First-principles data

At the r2SCAN on HSE06 geometries level, the Co(B) defect in zincblende BN (charge -1, spin 3/2, about Td symmetry, nucleus: N with 3 B at 1.50 Å and 1 Co at 1.82 Å, 1.82 Å from the atom with the most spin, mean of 4 alike) (remark: in a test radical the isotropic part was over 25% off the all-electron value) shows an isotropic ¹⁴N hfcc of 2.58 MHz and a nitrogen-14 anisotropic hyperfine parameter (A∥ − a)/2 of 1.95 MHz. At the r2SCAN on HSE06 geometries level, S on N's site next to a vacancy of Al in wurtzite AlN [P63mc] (charge 0, spin 1, about Cs symmetry, nucleus: N with 4 Al at 1.89 to 1.90 Å, 2.9 Å from the atom with the most spin, mean of 2 alike, the lower in isotropic coupling's size of 2 such) (remark: in a test radical the isotropic part was over 25% off the all-electron value) shows an isotropic ¹⁴N hfcc of 2.07 MHz and a nitrogen-14 anisotropic hyperfine parameter (A∥ − a)/2 of 1.01 MHz. At the r2SCAN on HSE06 geometries level, Cd on Ga's site next to Mn on Ga's site in wurtzite GaN [P63mc] (charge 0, spin 3/2, about Cs symmetry, nucleus: N with 1 Mn at 1.79 Å, 2 Ga at 1.96 Å and 1 Cd at 2.26 Å, 1.79 Å from the atom with the most spin) (remark: in a test radical the isotropic part was over 25% off the all-electron value) shows an isotropic ¹⁴N hfcc of -3.14 MHz and a nitrogen-14 anisotropic hyperfine parameter (A∥ − a)/2 of -1.45 MHz. According to DD-PBE0 on HSE06 geometries, the Mg(Si)–Si(N) center in β-Si3N4 (charge -2, spin 1/2, on the N site with 3 Si at a mean 1.74 Å, about Cs symmetry, nucleus: N with 2 Si at 1.64 to 1.65 Å and 1 Mg at 1.89 Å, 3.68 Å from the atom with the most spin) has an isotropic ¹⁴N hfcc of 4.76 MHz, a nitrogen-14 anisotropic hyperfine parameter (A∥ − a)/2 of 0.70 MHz, an e²Qq/h (¹⁴N) of 1.69 MHz and a spin density integrated over the atom's Voronoi cell of 0.016 electrons. At the PBEsol on HSE06 geometries level, N on O's site next to Si on Hf's site in HfZrO4 [Pc] (polar orthorhombic phase, Hf and Zr in alternate (001) planes, charge +2, spin 1/2, on the O site with 2 Hf and 2 Zr at a mean 2.19 Å, about C1 symmetry, nucleus: N with 1 O at 1.36 Å, 1 Si at 1.81 Å and 1 Zr at 2.39 Å, part of the defect and with the most spin) shows an isotropic ¹⁴N hfcc of 23.6 MHz, a nitrogen-14 anisotropic hyperfine parameter (A∥ − a)/2 of 33.5 MHz and a spin density integrated over the atom's Voronoi cell of 0.618 electrons. At the PBEsol on HSE06 geometries level, La on Hf's site next to N on O's site in monoclinic HfO2 [P21/c] (charge -1, spin 1/2, on the O site with 4 Hf at a mean 2.20 Å, about C1 symmetry, nucleus: N with 3 Hf at 2.17 to 2.24 Å and 1 La at 2.42 Å, part of the defect and with the most spin) (remark: this charge is never the stable one) shows an isotropic ¹⁴N hfcc of 15.5 MHz, a nitrogen-14 anisotropic hyperfine parameter (A∥ − a)/2 of 31.6 MHz, an e²Qq/h (¹⁴N) of 4.94 MHz and a spin density integrated over the atom's Voronoi cell of 0.700 electrons.